PBEsol+D3 run on S (space group P3221), +1.5% biaxial strain in the (0001) plane finished: m_e* = 0.51 m_e
PBE run on monoclinic TaVO5 (space group P2_1/m), under biaxial strain of +2.4% in the (001) plane finished: m_e* = 2.94 m_e
GFN1-xTB (tight binding) run on willemite-II Si3N4, under biaxial strain of +1.2% in the (111) plane finished: m_e* = 0.78 m_e; vs measured: Si3N4 (amorphous): electron mass 0.5 m_e (film, approximate value)
r²SCAN+D3(BJ) run on trigonal InGaSe2 (space group P3m1) finished: m_e* = 0.13 m_e
PBE run on rhombohedral YSc2In2N5 (space group R-3m) finished: m_e* = 0.59 m_e
PBE run on orthorhombic KMgHBr2 (space group Pmmm) (remark: doubtful) finished: m_e* = 0.83 m_e
r2SCAN run on Pb2ZrHfO6 (space group Pmm2), +1% biaxial strain in the (001) plane finished: m_e* = 0.33 m_e
AM05+U run on tetragonal K2SrH2Br2 (space group P4/mmm) finished: m_e* = 0.75 m_e
r2SCAN run on delafossite CuTaN2, under biaxial strain of -0.8% in the (10-10) plane (remark: doubtful) finished: m_e* = 0.35 m_e
PBE run on Na3LiBrCl3 (space group Imm2) finished: m_e* = 0.47 m_e
PBEsol run on Sc3Al2N5 (space group C2/m), +3% biaxial strain in the (100) plane finished: m_e* = 0.34 m_e
PBEsol run on tetragonal NaBiHf2O6 (space group P4mm) finished: m_e* = 0.94 m_e